Simulation summary

DFT-r2SCAN predicts that Cu2RuY8(110) surface (C2/m) (9.6 Å film) has an electronic density of states near the Fermi level (within about 0.2 eV) of 1.121 states/eV per atom.
DFT-r2SCAN gives SrNbIr (P4/nmm) an electronic density of states near the Fermi level (within about 0.2 eV) of 0.745 states/eV per atom.
DFT-HSE06 gives AuCoCu4Sn6(10-10) surface (P-3m1) (7.1 Å film) an electronic density of states near the Fermi level (within about 0.2 eV) of 0.480 states/eV per atom.
vdW-DF3-opt2 gives MoTa3(110) surface (Fm-3m) (6.9 Å film) an electronic density of states near the Fermi level (within about 0.2 eV) of 1.113 states/eV per atom.
DFT-PBEsol gives BaNiSb(110) surface (P213) (9.7 Å film) an electronic density of states near the Fermi level (within about 0.2 eV) of 0.562 states/eV per atom.
PBEsol+SOC gives AuCo2Zr2 (P4/mbm) an electronic density of states near the Fermi level (within about 0.2 eV) of 0.950 states/eV per atom.
DFT-PBEsol predicts that Al8Mo2W(100) surface (C2/m) (4.5 Å film) has an electronic density of states near the Fermi level (within about 0.2 eV) of 0.566 states/eV per atom.
DFT-PBEsol predicts that Hf2ScSi2(100) surface (P4/mbm) (10.5 Å film) has an electronic density of states near the Fermi level (within about 0.2 eV) of 1.046 states/eV per atom.
BLYP predicts that Ru3Ti2Y (P4/mmm) has an electronic density of states near the Fermi level (within about 0.2 eV) of 0.385 states/eV per atom.
DFT-r2SCAN gives Ge2PtZr2 (P4/mbm) an electronic density of states near the Fermi level (within about 0.2 eV) of 0.473 states/eV per atom.
N12 gives AsMoNi(10-10) surface (P-62m) (20.6 Å film) an electronic density of states near the Fermi level (within about 0.2 eV) of 0.795 states/eV per atom.
DFT-PBEsol predicts that a (001) surface slab of C5NbTa4 (about 9 Å thick, with Ti for the outermost Ta) has an electronic density of states near the Fermi level (within about 0.2 eV) of 0.200 states/eV per atom.
vdW-DF3-opt1 predicts that the (100) surface of NbPd7 (I4/mmm) (9.8 Å film) has an electronic density of states near the Fermi level (within about 0.2 eV) of 0.700 states/eV per atom.
WC gives Ag2Al4Cu3Ti(010) surface (Cm) (6.2 Å film) an electronic density of states near the Fermi level (within about 0.2 eV) of 0.472 states/eV per atom.
DFT-HSE06 predicts that LaMgPt (P4/nmm) has an electronic density of states near the Fermi level (within about 0.2 eV) of 0.517 states/eV per atom.
DFT-PBEsol predicts that BaGe2Pd (R-3m) has an electronic density of states near the Fermi level (within about 0.2 eV) of 0.358 states/eV per atom, a mean magnitude of the group velocity on the Fermi surface of 5.685 10⁵ m/s, an arithmetic mean of the Voigt and Reuss shear moduli of 25.40 GPa, a Hill Young's modulus EH of 67.83 GPa, a C11 of 125.0 GPa and a C12 of 66.31 GPa.
DFT-HSE06 gives the (100) surface of TiAu4 (I4/m) (12.9 Å film) an electronic density of states near the Fermi level (within about 0.2 eV) of 0.414 states/eV per atom.
DFT-PBEsol gives the (001) surface of Pt2NiCu3 (I41/amd) (22.0 Å film) an electronic density of states near the Fermi level (within about 0.2 eV) of 0.962 states/eV per atom.
DFT-PBEsol predicts that the (100) surface of FeCoPt2 (I4/mmm) (7.5 Å film) has an electronic density of states near the Fermi level (within about 0.2 eV) of 0.933 states/eV per atom, a spin polarization around the Fermi energy of -39.52 % and a maximum atom-resolved spin moment of 3.165 Bohr magnetons.
SOGGA gives Hf4C3N (P4/mmm) an electronic density of states near the Fermi level (within about 0.2 eV) of 0.183 states/eV per atom.
DFT-r2SCAN gives LaO2(100) surface (P-1) (8.8 Å film) an electronic density of states near the Fermi level (within about 0.2 eV) of 0.625 states/eV per atom.
HISS gives Ag2Ba3Mg(110) surface (P4/mmm) (5.7 Å film) an electronic density of states near the Fermi level (within about 0.2 eV) of 0.822 states/eV per atom.
r2SCAN+D3(BJ)+SOC predicts that MgSc4Y(110) surface (P4/mmm) (9.4 Å film) has an electronic density of states near the Fermi level (within about 0.2 eV) of 1.761 states/eV per atom.
EV93 gives a (100) surface slab of PScSr (about 10 Å thick (on the ordered crystal's own axes), with Y for the outermost Sc) an electronic density of states near the Fermi level (within about 0.2 eV) of 0.752 states/eV per atom.
SOGGA predicts that Ca3CuRh(001) surface (Pmmn) (12.9 Å film) has an electronic density of states near the Fermi level (within about 0.2 eV) of 0.424 states/eV per atom.
DFT-PBEsol predicts that C2TeY4(11-20) surface (R-3m) (3.7 Å film) has an electronic density of states near the Fermi level (within about 0.2 eV) of 0.543 states/eV per atom.
optPBE-vdW gives Ag3Co5 (Imm2) an electronic density of states near the Fermi level (within about 0.2 eV) of 1.050 states/eV per atom, a spin polarization around the Fermi energy of -68.83 % and a maximum atom-resolved spin moment of 1.682 Bohr magnetons.
DFT-PBEsol predicts that TaNbMo2 (Cmm2) has an electronic density of states near the Fermi level (within about 0.2 eV) of 0.672 states/eV per atom and a mean magnitude of the group velocity on the Fermi surface of 5.979 10⁵ m/s.
MS-B86bl predicts that the (110) surface of TiMnRuAl (F-43m) (6.3 Å film) (remark: doubtful) has an electronic density of states near the Fermi level (within about 0.2 eV) of 0.760 states/eV per atom, a spin polarization around the Fermi energy of -8.86 % and a maximum atom-resolved spin moment of 3.628 Bohr magnetons.
r2SCAN+SOC predicts that the (001) surface of RuN2 (Pnnm) (5.3 Å film) has an electronic density of states near the Fermi level (within about 0.2 eV) of 0.189 states/eV per atom.
DFT-PBEsol predicts that PdRh4Ti5 (P4/mmm) has an electronic density of states near the Fermi level (within about 0.2 eV) of 1.233 states/eV per atom, an arithmetic mean of the Voigt and Reuss shear moduli of 51.56 GPa, a Hill Young's modulus EH of 142.4 GPa, a C11 of 273.1 GPa, a C12 of 139.7 GPa and a C13 of 177.7 GPa.
DFT-HSE06 gives the (11-20) surface of PtNiAgAl3 (P3m1) (7.2 Å film) (remark: doubtful) an electronic density of states near the Fermi level (within about 0.2 eV) of 0.320 states/eV per atom.